Calculated properties

DFT-r2SCAN predicts that orthorhombic Li$_9$BiSb$_2$ (Immm) (-0.75% biaxial strain in the (001) plane) (remark: doubtful) has a mean electron effective mass of 0.35 electron masses.
DFT-HSE06 predicts that monoclinic Cs$_6$H$_4$ClF (C2/m) has a mean electron effective mass of 0.54 electron masses.
DFT-r2SCAN gives Ag2 Br4 K1 Rb5 (C2/m, No. 12) (-0.75% uniaxial deformation along [100]) a mean electron effective mass of 0.69 electron masses.
DFT (LDA) predicts that monoclinic C$_7$H$_3$F$_2$N (P2$_1$/m) (at 1 GPa) has a mean electron effective mass of 2.11 electron masses.
DFT-r2SCAN gives orthorhombic In$_4$AlP$_4$Sb (Imm2) a mean electron effective mass of 0.09 electron masses.
r2SCAN+D3(BJ) gives orthorhombic RbH$_2$I (Pmmn) (remark: doubtful: it relaxed to a cell whose proportions differ from the given one's by over 8%) a mean electron effective mass of 1.04 electron masses.
rVV10 predicts that triclinic C$_{26}$H$_8$I$_2$F$_{14}$N$_2$O$_4$ (P-1) (remark: doubtful: two programs disagree under rVV10) has a mean electron effective mass of 3.07 electron masses.
DFT-r2SCAN predicts that orthorhombic Ga$_3$Al$_2$P$_4$Sb (Imm2) (+3% biaxial strain in the (001) plane) has a mean electron effective mass of 0.22 electron masses.
DFT-HSE06 predicts that SrO2 (Pa-3) has a mean electron effective mass of 1.63 electron masses.
r2SCAN+SOC gives CsLi2I3 (P-4m2) a mean electron effective mass of 0.35 electron masses.
DFT-PBEsol predicts that Sr2BiSbO4BrCl (Pm) (at 2 GPa) has a mean electron effective mass of 0.79 electron masses.
DFT-HSE06 predicts that hawleyite (cadmium sulphide) (+1% uniaxial strain along [110]) has a mean electron effective mass of 0.17 electron masses. As measured, unstrained CdS (wurtzite, P63mc) has an electron mass of 0.21 m_e (300 K).